## a-InZnO (In:Zn = 1:1), H atom (of a hydroxyl; nearest O at 0.971 and 2.40 Å; its O has In at 2.08 Å (which has 5 O), In at 2.29 Å (6 O), In at 2.44 Å (6 O)) at interstitial H (charge -1; as a hydroxyl; nearest metals In at 2.6 Å, In at 2.7 Å, In at 3.2 Å, In at 3.2 Å and In at 3.4 Å)
r2SCAN results
remark: such values missed their lab check, which had only other elements; a learned potential made the glass; it may ionize in a larger cell; metals trap two of the electrons, and in HSE06 such forms are almost never as stable as charge +1
²H QCC (C_Q): 0.285 MHz
ηQ: 0.02

## amorphous InGaZnO_x (In/Ga/Zn molar ratio 1/3/6), O atom (bonded to 2 Ga and 2 Zn at 1.90 to 2.26 Å), defect-free, quenched sample 5
r2SCAN results
remark: such values missed their lab check; a learned potential made the glass
¹⁷O C_Q: 2.57 MHz
ηQ: 0.60

## Hf(NH3)I4* dissociation into HfI4* and NH3* on the Hf/N-terminated HfN(100) surface
r²SCAN+rVV10//rev-vdW-DF2 results
remark: the same calculation in rev-vdW-DF2 missed its lab check; only an estimate, as no saddle converged
ETS − EIS, with the adsorbed reactant as initial state: 1.00 eV

## fluorinated m-ZrO2(-111) with 18.0 F/nm², reaction ZrCl3* + F* → Zr vacancy + ZrFCl3(g) at a top Zr atom (originally bonded to 6 F; already out on the surface, 6.4 Å from its lattice site), in a rebuilt form of the surface, 1.33 nm² cell
HSE06-D3(BJ)//r²SCAN+rVV10 results
remark: not checked against measurements; the surface has many rebuilt forms, and lower ones may exist; the surface is metastable, as it has a lower form
energy cost of releasing the etch product from the surface into the gas phase: 2.43 eV

## amorphous In-Zn oxide (In:Zn = 1:3), Zn atom (bonded to 3 O; to 5 O without the defect; 1.85 Å from the defect) at an O vacancy holding one H (charge -1; as H on metal; the missing O was bonded to 1 In and 3 Zn; nearest metals In at 1.7 Å, Zn at 1.9 Å, Zn at 2.0 Å, Zn at 2.2 Å and Zn at 3.1 Å)
r2SCAN results
remark: not checked against measurements; a learned potential made the glass; it may ionize in a larger cell; metals trap two of the electrons, and in HSE06 such forms are almost never as stable as charge +1; without the cell's charged background, about 0.2 eV higher per unit of positive charge; with the core hole its sign may differ
initial-state Zn 1s core-level binding energy shift relative to the Zn average in the defect-free film: 0.55 eV
initial-state ΔBE(Zn 1s) vs. the same atom without the defect: 0.55 eV

## In2O3 in the amorphous phase, O atom (neighbours In at 2.10 Å (which has 5 O), In at 2.15 Å (5 O), In at 2.17 Å (6 O), In at 2.18 Å (6 O)), defect-free, quenched sample 6
HSE06 ΔSCF on r²SCAN geometries results
remark: not checked against measurements; a learned potential made the glass
oxygen 1s core-level binding energy minus its mean value in the film without defects: 0.38 eV

## 4H-SiC, Cl_C-N_C pair, 4H polytype, charge +1, spin 1/2, on the hexagonal site of C and the hexagonal site of C, about C1 symmetry, nucleus: C with 4 Si at 1.83 to 1.91 Å, 1.83 Å from the atom with the most spin
HSE06 results
¹³C hyperfine A-tensor eigenvalue closest to zero: 28.7 MHz
intermediate-magnitude principal value of the ¹³C hyperfine tensor: 29.0 MHz
¹³C hyperfine principal value Azz (largest in magnitude): 33.8 MHz
core polarisation term of the ¹³C isotropic HFCC: 0.23 MHz

## reaction Co(acac)2* → Co(acac)* + acac* on Co/Si-terminated CoSi(100) precovered with 14.1 Si per nm², 1.56 nm² cell, acac: acetylacetonate
harmonic transition-state theory on optB88-vdW//rev-vdW-DF2 results
remark: the same calculation in rev-vdW-DF2 missed its lab check on clean surfaces' barriers; the surface itself rearranges; an adsorbed state may be short-lived; DFT didn't follow the whole path; may be too fast, as any rise to the separated fragments isn't counted
log10(kf/s⁻¹) at 200 °C: 5.8
log10(kf/s⁻¹) at 300 °C: 7.2
log10(kf/s⁻¹) at 400 °C: 8.1

## Ru2Al3 [I4/mmm], In in solid solution, rich limits set by the pure elements or spontaneous vacancies, ignoring other compounds
optB86b-vdW on r²SCAN geometries results
remark: the same calculation in r2SCAN missed its lab check; this route is in doubt
Q (V_Ru mechanism, equilibrium, Ru-rich, from the most stable site): 7.23 eV
activation energy for Al-vacancy-mediated diffusion at equilibrium under Ru-rich conditions, referenced to the most stable site: 2.93 eV
activation energy for Ru-vacancy-mediated diffusion at equilibrium under Al-rich conditions, referenced to the most stable site: 3.59 eV
Q (V_Al mechanism, equilibrium, Al-rich, from the most stable site): 4.87 eV

## splitting of CHCCHCHCO* into co-products CHCHCCH* and CO* on the (111) face of platinum
optB88-vdW//rev-vdW-DF2 results
remark: not checked against measurements
surface reaction energy ΔE, each adsorbate in its own cell: -0.42 eV

## reaction Al(C2H5)* → Al* + C2H5* on Al/Cu-terminated η2-CuAl(001) (axes b < c < a)
rev-vdW-DF2 results
remark: this method puts whole depositions too far uphill
surface reaction energy ΔE, each adsorbate in its own cell: -0.22 eV

## interstitial O near the interface of SiO2 on the polar faces of 4H-SiC, 4.6 Å into the 4H-SiC from interface 1, the Si face, (0001), of 4H-SiC against SiO2, bonded to 1 C + 1 Si at charge 0, bonded to 3 Si at charge -2, Fermi level at the VBM of 4H-SiC, against O2 molecules
HSE06 results
remark: one site in one model; not checked against measurements
defect formation energy E_f for q = 0: 0.44 eV
defect formation energy E_f for q = -2: 6.27 eV